Computed values

| Crystal | System | Functional | Remark | Bader charge of the reacting Si atom at the transition state [e] | Bader charge of the reacting Mo atom at the transition state [e] |
|---|---|---|---|---|---|
| a-SiO2 (4.1 OH/nm²) | reaction O-[C8H11O2Si]* + MoO2Cl2 → O-MoOCl2(O[C8H11O2Si])* at a full inhibitor layer of trimethoxy(phenyl)silane (bound by SiPh(OMe)3 + H* → SiC8H11O2* + CH4O; 2.1 per nm²), surface cell area 1.45 nm² | r2SCAN+rVV10 | one patch of a glass that a learned potential made; the slab has a lower form | 3.20 | 2.60 |